Simulation summary

(001) B1 ScSb surface, d_slab = 11.8 Å by DFT-PBE => mean nearest-neighbour distance 2.907 Å, film thickness (nucleus to nucleus) 9.143 Å, minimum nearest-neighbour distance 2.858 Å
InGaSSe [R3m], sheet, 4 layers by PBE+D3(BJ) => mean nearest-neighbour distance 2.512 Å, thickness between the outermost atoms 29.20 Å, mean spacing of neighbouring layers 8.053 Å
rubidium indium sulfide (RbInS₂) [I4̄2d, No. 122], (110) facet, d_slab = 5.2 Å by DFT-PBEsol => mean nearest-neighbour distance 2.666 Å, film thickness (nucleus to nucleus) 3.793 Å, minimum nearest-neighbour distance 2.469 Å
MnCu intermetallic [R3̄m, No. 166], (101̄0) facet, d_slab = 4.9 Å by DFT-PBEsol (remark: doubtful) => mean nearest-neighbour distance 2.332 Å, film thickness (nucleus to nucleus) 4.186 Å, minimum nearest-neighbour distance 2.224 Å